Calculated properties

DFT (PBEsol) run on SnSi₁₀C (No. 6), Ga on the Si site (Ga_Si) (site 10 of 10), sublattice concentration 1/40 finished: calculated gap between filled and empty levels = 0.000 eV